Calculated properties

S3 Se1 Zr2 [C2/m, #12], p-type conduction by HSE06 + SOC => thermopower S with 1e+18 carriers/cm³ at 900 K 667 μV/K, thermopower S with 1e+19 carriers/cm³ at 900 K 480 μV/K, thermopower S with 1e+20 carriers/cm³ at 900 K 288 μV/K, thermopower S with 1e+21 carriers/cm³ at 900 K 117 μV/K
La3Sc5O12 [Ia-3d] by DFT (r2SCAN) => average phonon frequency of the La atoms 133 1/cm, average phonon frequency of the Sc atoms 302 1/cm, average phonon frequency of the O atoms 386 1/cm